DFT results

When CsAuCuCl3 (space group Ama2) is calculated with HSE06+D3(BJ)-ATM, the calculated smallest direct gap is 2.402 eV.

We ran PBE on Ba3Ti2SnO9 (space group Amm2) (uniaxial strain ε = +2.4% along [001]) and found that its volume is 13.8 Å³/atom.